the reaction N2H4* → NH2NH* + H* on Mo(321) precovered with 1.2 PhEt per nm², 1.67 nm² cell, PhEt: ethylbenzene by rev-vdW-DF2 (remark: this method missed its lab check on clean surfaces' barriers; any barrier to entering the layer is left out) → saddle-point energy with respect to the gaseous reactant -1.19 eV
BH2OC(CH3)(CHC(CH3)(O))* → acac* + BH2* on Ir(100), acac: acetylacetonate by optB88-vdW//rev-vdW-DF2 (remark: the same calculation in rev-vdW-DF2 missed its lab check; the barrier may be far too high, as the path may not begin at the reactant's lowest pose; a reactant or product has no intact minimum; further bonds break past the saddle) → saddle-point energy with respect to the gaseous reactant -0.79 eV